Simulation summary

Within r2SCAN meta-GGA, NbO4Rh (space group Cmmm) is found to have a threshold photon energy ħω_ib for interband absorption of 0.99 eV, a solar-weighted absorptance of an optically thick sample of 72 %, a daylight transmission at 10 nm thickness of 51 %, a spectral width of the hyperbolic regime of 0.24 eV and an avg. Im ε_inter for λ from 800 to 2500 nm of 1.5. CuS2Ta (space group P63/mmc) was studied in r2SCAN meta-GGA, where its threshold photon energy ħω_ib for interband absorption equals 0.83 eV, its solar-weighted absorptance of an optically thick sample equals 61 %, its daylight transmission at 10 nm thickness equals 33 %, its spectral width of the hyperbolic regime equals 0.00 eV and its avg. Im ε_inter for λ from 800 to 2500 nm equals 5.1.